{"compound": "Sn₂InPdBa", "system": "thin film exposing the (100) face, about 10 Å thick (on the ordered crystal's own axes), with Ga for the outermost In", "method": "HSE12s+SOC", "near-Fermi-level density of states (DOS, window half-width ≈ 0.2 eV) [states/eV per atom]": 0.444}
{"compound": "(010)-oriented BiTeS surface", "space_group": "C2/m", "system": "4.3 Å film", "method": "HSE06", "remark": "doubtful: it includes the strain energy of another functional's geometry", "surface energy σ [J m-2]": 0.2}